## ZnCd₅S₅Te (P3m1)
DFT-HSE06 results
remark: doubtful
calculated largest energy gap near the Fermi level: 0.591 eV

## Al₂Ga₂Ba₂Se₇S (Cm)
DFT-r2SCAN results
remark: doubtful
directional harmonic mean hole mass ⟨1/mh*⟩⁻¹: 0.684 m_e

## UNa₂O₄ (Pbam), Mg_{Na}, 1 out of 8
DFT-r2SCAN results
net spin magnetization integrated over the cell: 1 Bohr magnetons
highest spin moment of any atom: 0.225 Bohr magnetons

## Cu₃AuCa₂Ge₄ (P4̄m2)
DFT-r2SCAN results
electronic DOS in a window of about ±0.4 eV centered on the Fermi energy: 0.362 states/eV per atom

## Mo₅V₄ (C2/m)
DFT-HSE06 results
electronic DOS in a window of about ±0.2 eV centered on the Fermi energy: 0.517 states/eV per atom

## GaZn₃Ca (I4mm), Li_{Ga}, 1 out of 5
SOGGA results
remark: doubtful: it includes the strain energy of another functional's geometry
substitution energy E_sub: 0.98 eV

## BaSi4O9 (P-6c2), Ge substituting for Si (6-fold site), 1 in 8
DFT-r2SCAN results
remark: doubtful
substitution energy E_sub: 3.19 eV

## Co2NiCu3 (P3m1), Fe substituting for Cu (site 1 of 6), 5.56% Fe
DFT-r2SCAN results
electronic DOS in a window of about ±0.4 eV centered on the Fermi energy: 0.702 states/eV per atom
spin polarisation near the Fermi level: -56.24 %
net spin magnetization integrated over the cell: 28.23 Bohr magnetons
highest spin moment of any atom: 3.055 Bohr magnetons

## In₃PdSc₄ (P4/mmm), (110) surface, thickness t = 9.3 Å
DFT-HSE06 results
electronic DOS in a window of about ±0.2 eV centered on the Fermi energy: 0.503 states/eV per atom

## AgSbGa2S5, Sn substituting for Sb in a sheet, 1 in 4
DFT-HSE06 results
calculated highest occupied to lowest unoccupied eigenvalue gap: 0.000 eV

## Mg2Fe3P (R-3m), neutral Fe vacancy, 24-atom cell, from the pure elements
DFT (LDA) results
remark: not the ground state; doubtful: it includes the strain energy of another functional's geometry
formation energy E_f: 1.43 eV

## NpAsS (P4/nmm), (100) surface, 5.7 Å film
DFT (LDA) results
work function Φ: 4.12 eV